Crystal; Space group; System; Functional; Valence band maximum below the vacuum level [eV]
SrTa₄O₁₁ (strontium tantalum oxide); P6₃22; (112̄0)-oriented surface; r2SCAN; 7.07